According to r2SCAN+rVV10, a lone Mg adatom on stepped Cu(111) at the B step (triangular microfacet) has a distance to the nearest Cu atom (at the step's foot) of 2.60 Å, a Bader charge (at the step's foot) of 1.31 e and a magnitude of its Hirshfeld spin moment (at the step's foot) of 0.00 μB.
At the HSE06 + one-dimensional multiphonon theory level, the complex formed by an Al-on-Hf substitution and an O vacancy (AlHf–VO) in monoclinic hafnia in P2₁/c, #14 (O site with 3 Hf ligands, mean bond length 2.08 Å, net spin moment 1 μB when the charge is 0 and 0 μB when it is -1, metastable geometry at charge -1) (remark: such values missed their lab check badly, and real capture can be far faster) shows a direct multiphonon capture cross-section at 300 K (electron capture at charge 0) of 5.5e-15 cm², a direct multiphonon capture cross-section at 150 K (electron capture at charge 0) of 9e-15 cm², a direct multiphonon capture cross-section at 450 K (electron capture at charge 0) of 4e-15 cm², a direct multiphonon capture coefficient at 300 K (electron capture at charge 0) of 5.2e-08 cm³/s and an activation energy of the capture cross-section near 300 K (electron capture at charge 0) of -0.02 eV.
At the DD-PBE0 level, one N atom replacing one O atom in amorphous Ga-Zn oxide (Ga:Zn atomic ratio 1:2) (O site with d(O–Ga) = 1.85 Å and d(O–Zn) = 2.01, 2.01, 2.10 Å in the defect-free cell) (remark: a learned potential made the glass; not checked against measurements, and a related check on crystals missed; a single hole may be bound too weakly; one site in one model; may include the glass's own relaxation) shows an effective correlation energy U of -0.29 eV.
At the HSE06+D3(BJ) level, substitutional S on the O site near the interface of amorphous HfO₂ on monolayer WS₂ (d = 6.0 Å from interface 1 into a-HfO₂, local coordination 3 × Hf) (remark: one site in one model; this method missed its lab check) shows an isotropic S-33 hyperfine coupling of the atom with the most spin (charge state +1) of 40.0 MHz.
At the LAK on r2SCAN geometries level, an O atom (bonded to 1 In, 2 Ga and 1 Zn; 3.23 Å from the defect) at an O vacancy with one H 2.3 Å away (charge +1; as H on metal; the missing O was bonded to 1 In, 1 Ga and 2 Zn; the metals nearest to the vacant site are Ga at 2.0 Å, Zn at 2.2 Å, Zn at 2.4 Å, In at 3.0 Å and Ga at 3.1 Å) in InGaZnO₄ (amorphous) (remark: such values missed their lab check; a learned potential made the glass) shows a quadrupole coupling C_Q of ¹⁷O of -2.44 MHz.
At the PBEsol on HSE06 geometries level, Co on Ge's site in diamond-cubic Ge in Fd-3m (at the measured lattice, charge 0, spin 1/2, about C3v symmetry, nucleus: Ge with 4 Ge at 2.44 to 2.45 Å, 4.01 Å from the atom with the most spin, mean of 3 alike) (remark: another electronic state than HSE06's; may be spin-contaminated) shows a net spin on the atom (in its Voronoi cell) of 0.019 electrons.
At the PBE0-D4//rev-vdW-DF2 level, solid Ir(C5Me5)(cod) (molecular crystal, sp. gr. P21/c, Z(primitive) = 4, assumed isotypic with the Co analogue) (remark: the same calculation in rev-vdW-DF2 missed its lab check on differences between like compounds) shows a sublimation enthalpy at 298 K of 93.1 kJ/mol.
At the DFT (PBEsol) level, Ar at the Σ11 (332)[11̄0] STGB in bcc Mo (solute concentration at the boundary of 1 atom/0.93 nm²) (remark: only its sign in r2SCAN was checked against measurements) shows a Rice-Wang change in the work of separation per solute atom (negative if embrittling) (solute at its most stable site on either fracture surface) of -6.20 eV.
According to r2SCAN-D4/SMD//B3LYP-D4 with 12 explicit outer waters, the acid dissociation [Fe(C₃H₂O₄)(H₂O)₄] ⇌ [Fe(C₃H₂O₄)(OH)(H₂O)₃]⁻ + H⁺ in water (ligand, in any protonation state: malonate) (remark: the same calculation in ωB97M-V/SMD missed its lab check; the method's mean absolute error on like measurements is 2.6 log units) has a pKa at 25 °C of 7.5.
According to rev-vdW-DF2//r2SCAN+rVV10, bare Pd(111) following fluorine adsorption, 30.5 × 10¹⁴ cm⁻² F added (simulation cell with a 0.79 nm² cross-section parallel to the surface) (remark: a rebuilt layer, which a real surface needn't reach; its electronic state is in doubt; r2SCAN+rVV10 missed its lab check on level shifts; r2SCAN+rVV10's magnetism here may be an artefact) has a work function of 6.70 eV and a change in work function from the unmodified surface of 1.20 eV.
At the ωB97X-D3(BJ) level, the homogeneous gas-phase protolytic reaction between NbHF₄ and H₂ producing NbH₂F₃ and HF shows a Nb-H distance (new bond in the first product) of 1.73 Å, a Nb-H Mayer bond order (new bond in the first product) of 0.98, a Hirshfeld charge on the Nb in the first product of 0.95 e, a H-F distance (new bond in the second product) of 0.93 Å and a H-F Mayer bond order (new bond in the second product) of 0.97.
According to RPBE, Ta diffusion along the Σ7 (21-30)[0001] symmetric tilt grain boundary in hcp Ru (remark: the same calculation in r2SCAN missed its lab check) has a migration barrier of the pair of substitutional Ta and a vacancy on Ru sites (along [4-510]) of 2.56 eV.
At the LAK on r2SCAN geometries level, an O atom (bonded to 3 Ga; 3.73 Å from the defect) at an O vacancy holding two H (charge +2; as one H on metal and a hydroxyl; the missing O was bonded to 2 Ga and 1 Zn; nearest metals Zn at 1.7 Å, Ga at 1.8 Å, Ga at 3.1 Å, Ga at 3.3 Å and Ga at 3.3 Å) in amorphous gallium-zinc oxide (2:1 Ga:Zn) (remark: such values missed their lab check; a learned potential made the glass; includes a lasting rearrangement of the glass) shows a quadrupole coupling C_Q of ¹⁷O of 3.94 MHz.
According to PBEsol + non-self-consistent spin-orbit coupling on rescaled r2SCAN geometries, a suspended (100)-oriented film, 1.95 nm in thickness, of AlOs in Pm3̄m, #221 (13 atomic planes, both outermost planes Al, [010] transport at 300 K) (remark: not checked against measurements) has a ballistic conductance per width (Fermi level shifted by -0.2 eV) of 26.8 G₀/nm, a ballistic conductance per width (Fermi level shifted by -0.1 eV) of 26.0 G₀/nm, a ballistic conductance per width (Fermi level shifted by +0.1 eV) of 22.4 G₀/nm and a ballistic conductance per width (Fermi level shifted by +0.2 eV) of 20.3 G₀/nm.
At the transition-state theory on RPBE//r2SCAN+rVV10 level, the reaction O-H* + SnI4 → O-SnI3* + HI (first ligand exchange) on α-cristobalite SiO2(101) with 4.9 single silanols per nm² (1.63 nm² cell) (remark: r2SCAN+rVV10 missed its lab check on barriers) shows a log10 of the rate of crossing the barrier in s⁻¹ (from the gas at 1 Torr, per free site, 100 °C) of -24.6, a log10 of the rate of crossing the barrier in s⁻¹ (from the gas at 1 Torr, per free site, 200 °C) of -19.7, a log10 of the rate of crossing the barrier in s⁻¹ (from the gas at 1 Torr, per free site, 300 °C) of -16.5 and a log10 of the rate of crossing the barrier in s⁻¹ (from the gas at 1 Torr, per free site, 400 °C) of -14.2.
According to rev-vdW-DF2//r2SCAN+rVV10, the etch reaction PdCl2(s) + N2H4(g) → PdCl2(N2H4)(g) of bulk crystalline PdCl₂ in Pnnm (remark: only r2SCAN+rVV10 has a lab check's verdict) has an overall reaction energy per atom removed of 0.74 eV.
According to ωB97M-V//ωB97X-D3(BJ), VOCl₃ + SiH(CH₃)₃ → VH(O)Cl₂ + SiCl(CH₃)₃ (gas-phase ligand exchange) (remark: not checked against measurements) has an activation enthalpy at 298 K (from separated reactants, singlet path) of 69.1 kJ/mol.
At the r2SCAN+rVV10//rev-vdW-DF2 level, the reaction Si2H6* → 2 SiH3* on Si-terminated MnP-type RhSi(011) (axes b < a < c) precovered with 4.4 PF3 per nm² (1.58 nm² cell) (remark: not checked against measurements; an adsorbed state may be short-lived) shows a reaction energy (each species adsorbed separately) of -1.00 eV.
At the LAK ΔSCF on r2SCAN geometries level, an O atom (neighbours Ga at 1.88 Å (which has 5 O), Ga at 1.90 Å (5 O), Ga at 1.97 Å (4 O); 2.43 Å from the defect) at interstitial H (charge -1; as H on metal; nearest metals Ga at 1.6 Å, Ga at 1.7 Å, Ga at 2.7 Å, Ga at 3.1 Å and Ga at 3.1 Å) in amorphous indium-gallium oxide (1:5 In:Ga) (remark: not checked against measurements; a learned potential made the glass; usually not the lowest form at this charge; without the cell's charged background, about 0.2 eV higher per unit of positive charge) shows a core-level O 1s binding-energy shift (relative to its element's mean in the defect-free film) of -0.01 eV.
At the HSE06 hybrid DFT level, the complex formed by a Ga-on-Al substitution and a Si-on-Al substitution (GaAl–SiAl) in theta-aluminum oxide (charge 0, spin 1/2, on the Al site with 4 O at a mean 1.77 Å and the Al site with 4 O at a mean 1.77 Å, about C1 symmetry, nucleus: O with 1 Ga at 1.90 Å and 3 Al at 1.91 to 1.94 Å, 3.37 Å from the atom with the most spin) (remark: this charge is never the stable one) shows an isotropic ¹⁷O hyperfine coupling a of -81.0 MHz, an axial ¹⁷O hyperfine coupling b (A∥ = a + 2b) of -8.30 MHz, a quadrupole coupling eQVzz/h of ¹⁷O of -1.73 MHz, a field-gradient asymmetry η of 0.20, a net spin on the atom (in its Voronoi cell) of 0.059 electrons and a net s spin on the atom (in its PAW sphere) of 0.009 electrons.
According to RPBE//rev-vdW-DF2, the elementary step cyclo[CH(SiCl₂)CHCHCHCH]* → cyclo[CH(SiCl)CHCHCHCH]* + Cl* on Si-terminated C49 TiSi₂(021), axes a < c < b (remark: not checked against measurements) has a reaction energy (each species adsorbed separately) of -0.53 eV.
According to harmonic transition-state theory on r2SCAN+rVV10//rev-vdW-DF2, *Al(CH₃)F → *Al(CH₃) + *F on the Al/Ru-terminated RuAl(110) facet (remark: the same calculation in rev-vdW-DF2 missed its lab check on barriers; the slab's lower magnetic state isn't used) has a log10 of the forward rate constant in s⁻¹ (200 °C) of 7.4, a log10 of the forward rate constant in s⁻¹ (300 °C) of 8.6, a log10 of the forward rate constant in s⁻¹ (400 °C) of 9.5 and a log10 of the backward rate constant in s⁻¹ (300 °C, per site at unit coverages) of 13.1.
According to r2SCAN on r2SCAN+rVV10 geometries, one N2 molecule in amorphous phase of Na₂Si₂O₅ (lowest-energy solute site in one amorphous cell, centred 1.07 Å from the nearest atom of the solute-free host, minimum solute–host separation r(N–Na) = 2.51 Å) (remark: not checked against measurements; a learned potential made the glass; bonds of the glass change) has a solution energy (from the free gas, negative if bound) of 0.44 eV.
At the HISS level, interstitial hydrogen in amorphous indium tin oxide (In:Sn = 5:1) (model 2 (155 atoms/cell), Fermi level at E_C, reservoir ½H₂) (remark: a learned potential made the glass; the activation energy is too high, to judge by measurements on In-Ga-Zn oxides) shows a lowest formation energy plus long-range migration barrier (charge +1) of -0.11 eV.
At the RPBE//rev-vdW-DF2 level, the step MoO₂Br₂* + SiI₃* → MoO₂Br* + SiBrI₃* on the Mo/Si-terminated (110) facet of tetragonal MoSi₂ (remark: this method puts whole depositions too far uphill) shows a reaction energy (each species adsorbed separately) of 0.64 eV.
At the rev-vdW-DF2//r2SCAN+rVV10 level, the reaction 1/2 Cl2(g) → Cl(surface) on initially clean diamond(100)-(2×1) with symmetric dimers after adsorption of 4.0 Cl atoms per nm² (simulation cell with a 1.01 nm² cross-section parallel to the surface) (remark: r2SCAN+rVV10 missed its lab check on metals; r2SCAN+rVV10's magnetism here may be an artefact) shows a mean reaction energy (from zero up to this coverage) of -2.13 eV and a mean reaction energy (from 2.0 per nm² up to this coverage) of -2.14 eV.
At the ωB97M-V/SMD//B3LYP-D4 level, the conversion of HF and SiF₃(SiH₂OH) to SiF₄ and SiH₃(OH) in an aqueous medium (purely implicit solvation in pure water, undissociated molecules at 1 M) (remark: checked against only a few measurements; the continuum hydrates HF too weakly) shows a Gibbs energy of reaction at 25 °C of -141.5 kJ/mol and an electronic energy of reaction of -134.5 kJ/mol.
At the HSE06 on r2SCAN geometries level, an O atom (bonded to 2 In and 2 Zn; 3.24 Å from the defect) at an O vacancy (charge +2; the missing O was bonded to 1 In and 3 Zn; nearest metals Zn at 2.4 Å, Zn at 2.5 Å, Zn at 2.7 Å, Zn at 3.1 Å and In at 3.1 Å) in amorphous indium-zinc oxide (1:5 In:Zn) (remark: such values missed their lab check; a learned potential made the glass; includes a lasting rearrangement of the glass) shows a quadrupole coupling C_Q of ¹⁷O of 3.96 MHz.
At the PBEsol ΔSCF on r2SCAN+rVV10 geometries level, a Si atom (in Cl3Si; bonded to 3 Cl, and to Zr of the surface) of the adsorbed product of the step SiCl3* → SiCl2* + Cl* (earlier: Si2Cl6 dissociates at its bond to SiCl3; SiCl3 = trichlorosilyl) on bare monoclinic ZrO2(-111) (coverage 0.75 per nm²) (remark: its lab check passed, but had no case like this; the product may have lower forms) shows a core-level Si 2p3/2 binding energy (from the vacuum level of the adsorbate-free surface, calibrated to one measured line) of 106.39 eV.
At the PBEsol on r2SCAN geometries level, dissolved Os in RuSi in Pm-3m (rich limits set by the pure elements or spontaneous vacancies, ignoring other compounds) (remark: not checked against measurements) shows an equilibrium activation energy of diffusion as an interstitial, from its most stable site (Ru-rich) of 8.72 eV and an equilibrium activation energy of diffusion as an interstitial, from its most stable site (Si-rich) of 9.64 eV.
At the RPBE ΔSCF on r2SCAN+rVV10 geometries level, an N atom (in NH2; bonded to 2 H, and to 2 W of the surface) of the adsorbed product of the step NH3 → NH2* + H* (NH3 dissociates at a bond to H) on bare (110)-oriented tungsten surface (coverage 0.88 × 10¹⁴ cm⁻²) (remark: not checked against measurements; the product may have lower forms) shows a core-level N 1s binding-energy shift (relative to N bonded to 3 H in gaseous NH3, after adding the adsorbate-free surface's work function) of -2.56 eV.
At the PBEsol on r2SCAN geometries level, K migration by the vacancy mechanism in VN in P-6m2 (on V's site, paired with a vacancy of V) (remark: not checked against measurements; a structure wasn't relaxed in its final electronic state; activation energies built on it missed their lab check) shows a migration barrier (within the (001) plane) of 3.06 eV, a upper bound on the migration barrier (in all three dimensions) of 3.15 eV and a top of the highest hop in which the guest moves (above the lowest guest-vacancy pair) of 0.46 eV.